| compound | space group | theory | ΔE_f [eV atom⁻¹] |
|---|---|---|---|
| LaPd2Pt2Ag | Imm2 | PBEsol | -0.61 |
| InGa₄AlP₆ | P3m1 | LDA | -0.38 |